First-principles data

| compound | space group | case | functional | remark | result |
|---|---|---|---|---|---|
| TiZr3O | Pm-3m | - | N12 | - | density of states within about 0.2 eV of the Fermi level 0.840 states/eV per atom |
| Se2F | C2/m | - | rev-vdW-DF2 | doubtful: the smearing may have much effect on the result | shear modulus (Hill average) 11.74 GPa; Young's modulus (Hill average) 30.75 GPa |
| Ru2MoNb3 | P4/mmm | +1.5% axial strain in the [001] direction | WC | doubtful: the k-mesh, or the interpolation on it, may be too coarse | density of states within about 0.2 eV of the Fermi level 0.814 states/eV per atom |
| half-Heusler NbIrGe | F-43m | - | DFT-LDA | - | Poisson's ratio (Hill average) 0.331; longitudinal speed of sound in a polycrystal 5.335 km/s; transverse speed of sound in a polycrystal 2.681 km/s; elastic Debye temperature 346.7 K |